At the rev-vdW-DF2 level, the reaction TiCl4* → TiCl3* + Cl* on Al-terminated γ-TiAl(110) precovered with 6.6 C2H5 per nm² (supercell area of 1.37 nm²) (remark: the saddle has no imaginary mode on a rigid slab; the surface itself rearranges; the layer rearranges into a higher form than its reference, and a lower one may exist; may include a further rebuilding of the surface) shows a breaking Ti-Cl bond distance at the TS of 4.39 Å, a net charge on the adsorbate at the saddle point (Bader partitioning) of -0.92 e and a change in forward activation energy on including zero-point energy of -0.02 eV.

At the rev-vdW-DF2 level, the reaction TiCpCl3* + Si* → TiCpCl2* + SiCl* on Si-terminated TiSi(210) (axes b < c < a) (remark: the saddle is only one stage's, and another may be higher; DFT didn't follow the whole path) shows a breaking Ti-Cl bond distance at the TS of 2.98 Å, a r(Cl···Si) of the newly forming bond in the transition structure of 2.25 Å, a rigid-slab imaginary frequency at the first-order saddle point, given as a positive number of 46 cm⁻¹, a net charge on the adsorbate at the saddle point (Bader partitioning) of -0.60 e and a change in forward activation energy on including zero-point energy of 0.00 eV.